Simulation summary

Within r2SCAN+rVV10 with HSE06 band edges, P on W's site in 2H-WSe2 (space group P63/mmc) (remark: further charges may be stable) is found to have a zero-phonon line (ZPL) for electron capture at q = 0 of 0.99 eV, a d_FC (electron capture, initial charge state 0) of 0.04 eV, a PL band maximum ħω_max for radiative capture of a CBM electron in charge state 0 of 0.95 eV and an emission linewidth at room temperature for electron capture by the 0 charge state of 0.11 eV.
Within r2SCAN+rVV10 with HSE06 band edges, a vacant aluminum site (VAl) in AgAlSiSe4 (space group I-4) (remark: further charges may be stable) is found to have a zero-phonon line (ZPL) for electron capture at q = -2 of 1.19 eV, a d_FC (electron capture, initial charge state -2) of 0.55 eV, a mean phonon energy ħω for electron capture at q = -2 of 30 meV, a classical ΔE_b for nonradiative electron capture at charge -2 of 0.18 eV, a PL band maximum ħω_max for radiative capture of a CBM electron in charge state -2 of 0.64 eV and an emission linewidth at room temperature for electron capture by the -2 charge state of 0.42 eV.
A silver-on-arsenic antisite (AgAs) in Rb2AgAs3Se6 (space group P21/c) (4e (0.28, 0.09, 0.65)) was studied in r2SCAN+rVV10 with HSE06 band edges, where its ZPL energy for hole capture by the -2 charge state equals 1.14 eV, its relaxation energy for hole capture in charge state -2 equals 0.23 eV, its ⟨ħω⟩ (h⁺ capture, initial q = -2) equals 15 meV, its lower-bound Huang-Rhys factor for capture of a hole by the defect with charge -2 equals 16.0, its classical nonradiative hole-trapping barrier (defect charge -2 before capture) equals 0.88 eV and its emission peak energy for radiative hole capture in charge state -2 equals 0.91 eV.
Within r2SCAN with HSE06 band edges, an aluminum dopant on a germanium site (AlGe) in BGO (Bi4Ge3O12) (remark: further charges may be stable) is found to have a zero-phonon line (ZPL) for electron capture at q = 0 of 4.20 eV, a d_FC (electron capture, initial charge state 0) of 1.07 eV, a mean phonon energy ħω for electron capture at q = 0 of 49 meV, a Huang–Rhys factor (lower bound) for electron capture in the 0 charge state of 22.1, a classical ΔE_b for nonradiative electron capture at charge 0 of 2.28 eV and a PL band maximum ħω_max for radiative capture of a CBM electron in charge state 0 of 3.13 eV.
Interstitial H in MgSn(BO3)2 (space group R-3) was studied in r2SCAN with HSE06 band edges, where its ZPL energy for hole capture by the -1 charge state equals 4.05 eV, its relaxation energy for hole capture in charge state -1 equals 2.05 eV, its ⟨ħω⟩ (h⁺ capture, initial q = -1) equals 89 meV, its lower-bound Huang-Rhys factor for capture of a hole by the defect with charge -1 equals 23.1, its classical nonradiative hole-trapping barrier (defect charge -1 before capture) equals 0.49 eV and its emission peak energy for radiative hole capture in charge state -1 equals 2.00 eV.
A cadmium-on-selenium antisite (CdSe) in CdBeSe2 (space group Pna21) (4a site at (0.05, 0.6, 0.66)) was studied in r2SCAN with HSE06 band edges, where its ZPL energy for hole capture by the +1 charge state equals 1.58 eV, its relaxation energy for hole capture in charge state +1 equals 0.55 eV, its ⟨ħω⟩ (h⁺ capture, initial q = +1) equals 36 meV, its classical nonradiative hole-trapping barrier (defect charge +1 before capture) equals 0.48 eV, its emission peak energy for radiative hole capture in charge state +1 equals 1.03 eV and its PL FWHM (300 K, hole capture, initial charge +1) equals 0.43 eV.
Within hybrid DFT (HSE06), a barium dopant on a tin site (BaSn) in rutile SnO2 is found to have a ZPL energy for hole capture by the -2 charge state of 1.55 eV, a relaxation energy for hole capture in charge state -2 of 0.65 eV, a ⟨ħω⟩ (h⁺ capture, initial q = -2) of 49 meV, a lower-bound Huang-Rhys factor for capture of a hole by the defect with charge -2 of 13.4, a classical nonradiative hole-trapping barrier (defect charge -2 before capture) of 0.31 eV and an emission peak energy for radiative hole capture in charge state -2 of 0.90 eV.
Within hybrid DFT (HSE06), a vacant oxygen site (VO) in Y3ScO6 (space group R-3) (crystallographic site 18f, atomic coordinates (0.03, 0.21, 0.4)) (remark: further charges may be stable) is found to have a ZPL energy for hole capture by the +1 charge state of 3.22 eV, a relaxation energy for hole capture in charge state +1 of 1.06 eV, a ⟨ħω⟩ (h⁺ capture, initial q = +1) of 52 meV, a lower-bound Huang-Rhys factor for capture of a hole by the defect with charge +1 of 20.4, a classical nonradiative hole-trapping barrier (defect charge +1 before capture) of 1.11 eV and an emission peak energy for radiative hole capture in charge state +1 of 2.16 eV.
Within r2SCAN+rVV10 with HSE06 band edges, an antimony-on-germanium antisite (SbGe) in chalcopyrite MgGeSb2 is found to have a ZPL energy for hole capture by the 0 charge state of 0.77 eV, a relaxation energy for hole capture in charge state 0 of 0.12 eV, a ⟨ħω⟩ (h⁺ capture, initial q = 0) of 17 meV, a lower-bound Huang-Rhys factor for capture of a hole by the defect with charge 0 of 7.1, a classical nonradiative hole-trapping barrier (defect charge 0 before capture) of 0.91 eV and an emission peak energy for radiative hole capture in charge state 0 of 0.65 eV.
Within r2SCAN with HSE06 band edges, a molybdenum dopant on a vanadium site (Mo(V)) in zircon-type ScVO4 (space group I41/amd) (remark: further charges may be stable) is found to have a ZPL energy for hole capture by the 0 charge state of 3.65 eV, a relaxation energy for hole capture in charge state 0 of 1.05 eV, a ⟨ħω⟩ (h⁺ capture, initial q = 0) of 81 meV, a lower-bound Huang-Rhys factor for capture of a hole by the defect with charge 0 of 12.9, a classical nonradiative hole-trapping barrier (defect charge 0 before capture) of 1.62 eV and an emission peak energy for radiative hole capture in charge state 0 of 2.60 eV.
Ta on La's site in LaTa3O9 (space group C2/m) was studied in r2SCAN with HSE06 band edges (remark: further charges may be stable), where its ZPL energy for hole capture by the +1 charge state equals 2.91 eV, its relaxation energy for hole capture in charge state +1 equals 0.82 eV, its ⟨ħω⟩ (h⁺ capture, initial q = +1) equals 69 meV, its lower-bound Huang-Rhys factor for capture of a hole by the defect with charge +1 equals 12.0, its classical nonradiative hole-trapping barrier (defect charge +1 before capture) equals 1.32 eV and its emission peak energy for radiative hole capture in charge state +1 equals 2.09 eV.
Within r2SCAN+rVV10 with HSE06 band edges, a tellurium-on-cadmium antisite (TeCd) in CdBeTe2 (space group I-42d) is found to have a ZPL energy for hole capture by the -1 charge state of 1.53 eV, a relaxation energy for hole capture in charge state -1 of 0.67 eV, a ⟨ħω⟩ (h⁺ capture, initial q = -1) of 15 meV, a classical nonradiative hole-trapping barrier (defect charge -1 before capture) of 0.28 eV, an emission peak energy for radiative hole capture in charge state -1 of 0.87 eV and a PL FWHM (300 K, hole capture, initial charge -1) of 0.44 eV.